Calculated properties

| crystal | functional | remark | result |
|---|---|---|---|
| Sn3Ru deposited on a-ZrO2 | DFT-r2SCAN | a learned potential made the glass | work function of the separated electrode 4.32 eV; work of adhesion W_ad for rigid separation 0.371 J m-2 |
| CaO (100)/AuI (001) junction | r2SCAN+rVV10 | - | W_sep 0.311 J m-2; shortest distance across the interface 3.05 angstrom; interface dipole (ID) -0.350 eV |
| Cu3TaS4 (100)/Ag2O3 (010) junction | r2SCAN+rVV10 | - | W_sep 1.64 J m-2; shortest distance across the interface 1.68 angstrom; interface dipole (ID) -0.340 eV |
| Ni2Ge (101)/Zr9S2 (101) junction | r2SCAN+rVV10 | - | W_sep 3.88 J m-2; shortest distance across the interface 2.30 angstrom; Φ(film) − Φ(substrate) 1.39 eV |